Computed values

* bare C54-TiSi2(001), C atom (bonded to 4 C) of intact adsorbed dicobalt hexacarbonyl tert-butylacetylene, coverage 0.64 per nm²: r2SCAN on r2SCAN+rVV10 geometries (remark: the thin slab distorts; the surface is metastable, as it has a lower form; partly dissociated, with a bond stretched by over 18%) ground-state partial charge on C from Bader analysis 0.12 e
* bare Ir(111), C atom (in C2H6Al; bonded to 3 H and Al) of the adsorbed product of the step AlHMe2 → AlMe2* + H*, coverage 0.98 per nm²: r2SCAN on r2SCAN+rVV10 geometries (remark: the product may have lower forms) ground-state partial charge on C from Bader analysis -0.77 e, final-state partial charge on C from Bader analysis, including the charge of the core hole -1.34 e, adsorbate's uptake of Bader electrons in response to core ionisation (overstates the charge transfer) 0.49
* fluorinated anatase TiO2(101), with 5.2 terminal F and 5.2 bridging F per nm², C atom (bonded to 3 H and C; C-C 1.48 Å) of intact adsorbed acetylacetone (enol), coverage 0.86 per nm²: r2SCAN on r2SCAN+rVV10 geometries (remark: a bond of the surface opens) ground-state partial charge on C from Bader analysis 0.04 e, final-state partial charge on C from Bader analysis, including the charge of the core hole -1.12 e, adsorbate's uptake of Bader electrons in response to core ionisation (overstates the charge transfer) 0.11
* β-Si<sub>3</sub>N<sub>4</sub>(10-10) surface with 4.5 NH<sub>2</sub> and 4.5 NH groups per nm², C atom (bonded to 2 H, C and Zn; one of 2 alike) of intact adsorbed ZnEt2, coverage 0.76 × 10¹⁴ cm⁻²: r2SCAN on r2SCAN+rVV10 geometries ground-state partial charge on C from Bader analysis -0.26 e, final-state partial charge on C from Bader analysis, including the charge of the core hole -1.11 e, adsorbate's uptake of Bader electrons in response to core ionisation (overstates the charge transfer) 0.12, range of initial-state C 1s core-level shifts among like atoms (max − min) 0.08 eV
* bare 4H-SiC(11-20), surface C atom (bonded to 3 Si, and to C of the adsorbate; 0.1 Å above the adsorbate-free surface's top heavy atom) beside intact adsorbed acetic acid, coverage 0.93 × 10¹⁴ cm⁻²: r2SCAN on r2SCAN+rVV10 geometries (remark: at best metastable, as a reacted form is lower) ground-state partial charge on C from Bader analysis -2.05 e, final-state partial charge on C from Bader analysis, including the charge of the core hole -1.98 e
* hydroxylated m-HfO<sub>2</sub>(001) slab with 7.6 bridge-bonded OH per nm² of surface, C atom (in CH3AlCl; bonded to 3 H and Al) of the adsorbed product of the step O-H* + AlMe2Cl → O-AlMeCl* + CH4, coverage 0.95 × 10¹⁴ cm⁻²: r2SCAN on r2SCAN+rVV10 geometries (remark: the product may have lower forms) ground-state partial charge on C from Bader analysis -0.67 e, final-state partial charge on C from Bader analysis, including the charge of the core hole -1.36 e, adsorbate's uptake of Bader electrons in response to core ionisation (overstates the charge transfer) 0.13
* OH-terminated α-cristobalite SiO<sub>2</sub>(101) bearing 4.9 single Si–OH groups per square nanometer, C atom (in a molecule with no bond to the surface; bonded to 2 H, O and C; one of 3 alike) of intact adsorbed Sb(OEt)3, coverage 0.61 × 10¹⁴ cm⁻²: r2SCAN on r2SCAN+rVV10 geometries (remark: less sure, as electrons probably drifted into a level that the hole pulls down) final-state partial charge on C from Bader analysis, including the charge of the core hole -0.59 e, adsorbate's uptake of Bader electrons in response to core ionisation (overstates the charge transfer) 0.07
* (111) surface of TiN with a full NH overlayer where the next nitrogen layer would lie, C atom (in CH3O3S, which has no bond to the surface; bonded to 3 H and S) of reacted MeSO3H (split into CH3O3S (with no bond to the surface) and H (on N)), coverage 1.08 × 10¹⁴ cm⁻²: r2SCAN on r2SCAN+rVV10 geometries (remark: an idealized termination; other products may be lower) ground-state partial charge on C from Bader analysis -0.15 e
* hydroxyl-covered (0001) face of alpha-Al<sub>2</sub>O<sub>3</sub> bearing 15.3 bridged OH groups per square nanometre, C atom (in a molecule with no bond to the surface; bonded to H, 2 C and Hf; one of 8 alike) of intact adsorbed Hf(MeCp)2Me(OMe), coverage 0.73 × 10¹⁴ cm⁻²: r2SCAN on r2SCAN+rVV10 geometries ground-state partial charge on C from Bader analysis -0.15 e, final-state partial charge on C from Bader analysis, including the charge of the core hole -1.25 e, adsorbate's uptake of Bader electrons in response to core ionisation (overstates the charge transfer) 0.06, range of initial-state C 1s core-level shifts among like atoms (max − min) 0.32 eV
* adsorbate-free Cu(111), C atom (bonded to 2 H, N and C; one of 2 alike) of intact adsorbed HNEt2, coverage 1.14 × 10¹⁴ cm⁻²: r2SCAN on r2SCAN+rVV10 geometries (remark: the hole is probably overscreened in this small cell) final-state partial charge on C from Bader analysis, including the charge of the core hole -0.78 e, adsorbate's uptake of Bader electrons in response to core ionisation (overstates the charge transfer) 0.37
* adsorbate-free Mo(110), C atom (in C4H12N2Ti; bonded to 3 H and N; C-N 1.44 Å) of the adsorbed product of the step Ti(NMe2)3* → Ti(NMe2)2* + NMe2* (earlier: Ti(NMe2)4 dissociates at its bond to NMe2), coverage 0.89 × 10¹⁴ cm⁻²: r2SCAN on r2SCAN+rVV10 geometries (remark: the product may have lower forms; the hole is probably overscreened in this small cell) final-state partial charge on C from Bader analysis, including the charge of the core hole -0.75 e, adsorbate's uptake of Bader electrons in response to core ionisation (overstates the charge transfer) 0.69